DFT results

Crystal  System  Method  Remark  Smallest pseudocubic lattice constant [Å]  Middle pseudocubic lattice parameter [Å]  Longest pseudocubic lattice parameter [Å]
monoclinic (P21/c) HfO$_{2}$ with La on 6.25% and Al on 6.25% of cation sites and compensating vacancies on 3.12% of O sites  zero stress, one Hf$_{28}$La$_{2}$Al$_{2}$O$_{62}$ special quasirandom structure (SQS)  DFT-HSE06  not checked against measurements  5.134  5.185  5.306
monoclinic (P21/c) HfO2 with Al on 12.5% of the cation sites, Ge on 6.25% of the cation sites and compensating vacancies on 3.12% of the O sites  stress-free, one quasi-random Hf26Al4Ge2O62 cell  DFT-r2SCAN  not checked against measurements  5.080  5.091  5.279